Simulation summary

[r2SCAN] ScMo2O7F (space group P2/c): C44 = 62.0 GPa, C55 = 43.7 GPa, C66 = 28.1 GPa, C15 = 1.4 GPa, C25 = 2.2 GPa, C35 = -4.2 GPa